Computed values

## O-deficient site (V_O) with added N close to the a-HfO2/a-In2O3 interface, d_int = 2.0 Å (in a-HfO2, from interface #1)
HSE06 results
remark: one site in one model; one charge is only metastable; includes a wider rearrangement of the stack; this method missed its lab check
ε(+1/0) − E_VBM, a-In2O3: 2.81 eV
ε(+1/-1) − E_VBM, a-In2O3: 2.30 eV